Calculated properties

| Compound | Symmetry | Case | Functional | Remark | Result |
|---|---|---|---|---|---|
| initially clean amorphous HfO2 after adsorption of 5.0 HBr/nm² | - | surface unit cell of 1.20 nm² | r²SCAN+rVV10 | a rebuilt layer, which a real surface needn't reach; one patch of a glass that a learned potential made | mean Bader charge before the modification (surface Hf bonded to 1 Br of the added atoms) 2.66 e |
| the reaction TiF4* → TiF3* + F* on Al-terminated Al3Ti(110) precovered with 7.1 CH3 per nm² | - | 1.4 nm² cell | harmonic transition-state theory on RPBE//rev-vdW-DF2 | the surface itself rearranges; the layer rearranges into a lower form than its reference; an adsorbed state may be short-lived; the layer has a lower arrangement that the search missed; counts from the reactant's rearranged layer; the top may be too high, as its layer is in a higher form than the reactant's; the search may have missed a lower arrangement of the layer; the layer is metastable; may be too fast, as any rise to the separated fragments isn't counted; the reactant is unbound in this method, so this means little | log10 of the forward rate constant in s⁻¹ (200 °C) -1.1; log10 of the forward rate constant in s⁻¹ (300 °C) 1.2; log10 of the forward rate constant in s⁻¹ (400 °C) 2.9 |
| enolic hexafluoroacetylacetone on pristine In0.5Ga0.5As(110) | - | molecular adsorption, coverage 0.69 nm⁻² | RPBE-D3//r²SCAN+rVV10 | the same calculation in r2SCAN+rVV10 missed its lab check; the alloy is an ordered stand-in | adsorption energy (negative if bound) -0.51 eV |
| excess Ni atom in BPSG with B:P:Si = 3:2:14 | - | q = 0, ensemble mean over amorphous models, lowest-energy site in each | HSE06 on r²SCAN geometries | not checked against measurements; the glass is a bond-switching model | solution energy (against a free Ni atom) -1.38 eV |
| In-Ga-O in the amorphous phase (In:Ga at. ratio 2:1) | - | O atom (bonded to 3 In and 1 Ga; 3.14 Å from the defect) at interstitial H (charge -1; as a hydroxyl; nearest metals In at 2.5 Å, Ga at 2.6 Å, In at 2.6 Å, In at 2.7 Å and In at 3.3 Å) | r²SCAN | such values missed their lab check; a learned potential made the glass; metals trap two of the electrons, and in HSE06 such forms are almost never as stable as charge +1 | quadrupole coupling C_Q of ¹⁷O -1.50 MHz; field-gradient asymmetry η 0.68 |
| RuH2(PF3)4 adsorbed on Ru(0001) precovered with 7.5 O per nm² | - | 1.59 nm² cell | rev-vdW-DF2 | an adsorbed state may be short-lived; it may split as it lands | shortest bond from adsorbate Ru to surface Ru 2.87 Å; shortest bond from adsorbate F to surface Ru 2.23 Å; shortest bond from adsorbate P to surface Ru 2.29 Å; shortest bond from adsorbate H to surface Ru 1.79 Å; longest Ru-P bond length within the adsorbate 2.58 Å; longest F-P bond length within the adsorbate 1.72 Å |
| near-interface interstitial H atom in the HfO2-on-GaN(0001) stack | - | 5.1 Å into GaN from interface 2, N face (000-1) of GaN against HfO2, bonded to 1 N at charge +1 and to 3 Ga at charge -1 | HSE06 | one site in one model | net spin moment (charge state 0) 1 μB; intrinsic atomic orbital (IAO) charge of the H atom (charge state 0) 0.05 e; largest Hirshfeld spin of one atom, on H (charge state 0) 0.35 μB |
| rhombohedral perovskite AlLaO3 | - | substitutional fluorine impurity at the oxygen site adjacent to a substitutional magnesium impurity at the aluminum site, charge 0, atom: F with 1 Al at 1.94 Å, 1 Mg at 2.02 Å and 4 La at 2.59 to 2.91 Å, part of the defect | r²SCAN | - | Bader charge of F (ground state) -0.89 e |
| isolated slab with 6 metal-atom layers built from bulk ferroelectric Pca21 HfO2 in the (100) orientation | - | polar axis along c, 1×2 cell, no passivation, 1 Hf replaced by Al and 1 O replaced by F per 51 Å² cell, dopants in the second cation layer from the surface | one-shot HSE06 on r²SCAN+rVV10 orbitals and geometries | not checked against measurements; includes a lasting rearrangement of the host; the k-mesh can miss a band edge | ionisation energy (face near the dopants) 8.86 eV; ionisation energy (far face) 8.45 eV; electron affinity (face near the dopants) 3.31 eV; electron affinity (far face) 2.89 eV; calculated band gap (counting any surface states) 5.5 eV |
| cubic CZr | Fm-3m, cubic | palladium diffusion by exchange with a vacancy, on the C sublattice, in a pair with one C vacancy | r²SCAN | this method missed its lab check | activation energy of diffusion at a fixed vacancy concentration 3.09 eV |
| O-deficient orthorhombic Pca2_1 ZrO2 with uncompensated vacancies on 3.12% of the O sites | - | (111) film, -2% biaxial strain, Zr32O62 supercell, uniform switching with O crossing the cation planes via Pbcm | LDA | the same calculation in r2SCAN+rVV10 missed its lab check; real films switch at far lower fields | intrinsic coercive field from the path's steepest slope (forward) 11.0 MV/cm; intrinsic coercive field from the path's steepest slope (backward) 11.3 MV/cm |
| Sn diffusion along the coincidence interface of Cu(111) with Ta-terminated trigonal Ta2N(0001) | - | matched at 13:9 surface cells, rotated by 13.9°, Ta2N strained by -1.2% and -1.2% | PBEsol | the same calculation in r2SCAN missed its lab check; an idealized interface | activation energy including any defect formation (along [-101]) 1.65 eV; activation energy including any defect formation (along [1-21]) 1.65 eV; activation energy in the easiest direction minus the bulk's -0.12 eV; activation energy in the easiest direction minus the bulk's, plus the segregation energy -0.47 eV |
| Cu | Fm-3m, cubic | ordered alloy formed by replacing 1 out of every 16 Cu atoms with Mn, neutral Im-3m Cu15Mn cell, [110] uniaxial tensile loading, all other stresses relaxed to zero | r²SCAN | - | transverse strain (perpendicular to the load and to [001], at 8.1% tensile strain) 2.1 %; transverse strain (perpendicular to the load and to [001], at 8.8% tensile strain) 2.4 %; transverse strain (perpendicular to the load and to [001], at 10% tensile strain) 3.2 % |
| single Al atom adsorbed at the B step edge (triangular microfacet) of Re(0001) | - | - | PBEsol | the same calculation in r2SCAN+rVV10 missed its lab check on barriers | hopping barrier on the upper terrace 0.214 eV; hopping barrier along the step's foot 0.346 eV; barrier for descending the step by a hop, from its upper edge 0.486 eV; Ehrlich-Schwoebel barrier by a hop (descent saddle less terrace saddle) 0.414 eV; barrier for descending the step by exchange, from its upper edge 0.974 eV; Ehrlich-Schwoebel barrier by exchange (descent saddle less terrace saddle) 0.902 eV |
| free-standing (111) slab of monoclinic (P21/c) ZrO2 with 6 cation layers | - | Gd-doped in the top cation layer, 2 Gd on Zr sites and 1 oxygen vacancy per 49 Å², unpassivated | one-shot HSE06 on r²SCAN+rVV10 orbitals and geometries | the same calculation in r2SCAN+rVV10 missed its lab check | segregation energy from the film's middle (negative if favorable) -0.922 eV per Gd |
| GeH(SiH3)F-H + H2O2 reaction (aqueous Ge-H oxidation, cluster model of SiGe) | - | 3 extra explicit H2O, [etchant] = 1 M, one-step oxidation, not the lowest path found | LC-ωPBE-D3(BJ)/SMD//B3LYP-D4 | this method missed its lab check; ωB97M-V's barriers for Ge and SiGe are far above those from measured etch rates | Gibbs energy barrier at 25 °C (largest rise from the reactants or any minimum reached first) 165.2 kJ/mol |
| wurtzite AlN | P63mc | C on N's site next to a vacancy of N, charge 0, Cs symmetry, atom: the defect's C, with 4 Al as neighbours | r²SCAN | - | on-site force constant (stiffest axis, with all other atoms held) 28.9 eV/Å²; on-site force constant (middle axis, with all other atoms held) 26.6 eV/Å²; on-site force constant (softest axis, with all other atoms held) 19.2 eV/Å² |
| Al_6 cluster on clean Si-Co-Si-trilayer-terminated CoSi2(111) | - | most favorable stacked or standing-up configuration | r²SCAN+rVV10 | - | shortest Al-Al distance within the cluster 2.64 Å; shortest distance to a surface Si atom 2.45 Å; net Bader charge on the cluster 5.61 e; net Hirshfeld spin moment on the cluster 0.0 μB; adhesion energy against the free cluster frozen in this shape (positive if bound) 12.81 eV |
| single-layer MoS2 | - | one impact of a neutral 50 eV Ar atom, 55° off-normal incidence, aimed along a line 1.18 Å from one top-layer S atom and 1.53 Å from another, substrate temperature 0 K | r²SCAN molecular dynamics | not checked against measurements; a longer run might end differently; one trajectory, not a mean | number of the slab's bonds left broken 0.00 |
| short-circuited Ru(0001)/HfO2(111)/Ru(0001) capacitor with a polar Pca2_1 film | - | 6 cation planes thick, hcp Ru strained to fit the film, abrupt single-domain model, polarization counted from cubic fluorite, with 1 O added for each outermost cation at its top interface, at the bottom electrode | LDA on r²SCAN+rVV10 geometries | the same calculation in r2SCAN+rVV10 missed its lab check; includes any change in the interface's bonding | change in the electron barrier on polarization switching (pointing away from the electrode minus toward it) -0.14 eV |
| α-cristobalite SiO2(101) slab bearing 4.9 single silanols (≡Si-OH) per square nanometer of surface | - | band of the O-H stretch of weakly hydrogen-bonded OH bonded to Si (the lower in wavenumber of 2 such; one mode per cell) at the reacting site before the step O-H* + Si(nPr)Cl3 → O-SiCl3* + C3H8, 1.6 nm² supercell | rev-vdW-DF2 | - | mean length of the stretching bonds 0.981 Å |
| bare α-Al2O3(0001) | - | reaction Al* + 3 HCl(g) + 2 THF(g) → Al vacancy holding 3 H + AlCl3(THF)2(g) at a top Al atom (originally bonded to 3 O), 1.37 nm² cell | rev-vdW-DF2//r²SCAN+rVV10 | not checked against measurements | overall reaction energy per atom removed -3.31 eV |
| hydroxylated (010) surface of β-Ga2O3 with terminal and bridging OH densities of 5.8 and 5.8 nm⁻², respectively | - | reaction O-SnI3* + H2O → O-SnI2(OH)* + HI (co-reactant's ligand exchange; following O-H* + SnI4 → O-SnI3* + HI; the grafted Sn is bonded to one O and two OH of the surface), surface cell area 1.37 nm² | RPBE//r²SCAN+rVV10 | not checked against measurements | adsorption energy before reaction (negative if bound) -0.25 eV; reaction energy (from the separated reactants to the separated products) 0.56 eV; reaction energy (from the separated reactants to the separated products, at the best site found) 0.33 eV |
| quartz-type GeO2 | - | substitutional nitrogen impurity at the oxygen site, net spin moment: 1 μB for charge 0, 0 μB for charge -1 | HSE06 | - | mass-weighted displacement ΔQ between the charge states (0/-1) 2.64 amu^½ Å; largest displacement of an atom between the charge states (0/-1) 0.17 Å |